| crystal | space group | system | functional | remark | result |
|---|---|---|---|---|---|
| amorphous In-Ga-Zn oxide (In:Ga:Zn = 4:2:3) | - | O atom (bonded to 1 In, 1 Ga and 1 Zn; 2.71 Å from the defect) at an O vacancy holding two H (charge 0; as two H on metals; the missing O was bonded to 3 In and 1 Zn; nearest metals Zn at 2.1 Å, In at 2.2 Å, In at 2.3 Å, In at 2.5 Å and Zn at 3.1 Å) | DFT-r2SCAN | not checked against measurements; a learned potential made the glass; with the core hole its sign may differ | initial-state O 1s binding-energy shift (relative to its element's mean in the defect-free film) -0.12 eV; initial-state O 1s binding-energy shift (relative to the same atom without the defect) -0.23 eV |
| Si | No. 227 | interstitial Ar at the coherent twin boundary on (111), in the q = 0 charge state | r²SCAN (VASP) | not checked against measurements | segregation energy (on the lowest site in the fault, negative if bound) -1.736 eV |
| wz-CoO(0001) with 5.7 bridging OH nm⁻², as a model of the native oxide on cobalt | - | reaction [C6H6N]* + Hf(NMe2)4 → NMe2* + [C6H6N]Hf(NMe2)3 (Hf(NMe2)4 = tetrakis(dimethylamido)hafnium) at a full inhibitor layer of aniline (bound by aniline + OH* → C6H6N* + H2O; 3.6 per nm²), less one molecule per cell,, surface cell area 1.40 nm² | r²SCAN+rVV10 | not checked against measurements | reaction energy (from the separated reactants to the separated products) 0.14 eV |
| isolated system of one neutral nitrogen atom and one neutral xenon atom | - | b = 0 trajectory on the lowest electronic state found, as a function of relative translational energy | scalar-relativistic Hartree-Fock | not checked against measurements | distance of closest approach (at 1 eV) 2.515 Å; distance of closest approach (at 3 eV) 2.107 Å; distance of closest approach (at 10 eV) 1.507 Å; distance of closest approach (at 30 eV) 1.219 Å; distance of closest approach (at 100 eV) 0.944 Å; distance of closest approach (at 300 eV) 0.687 Å |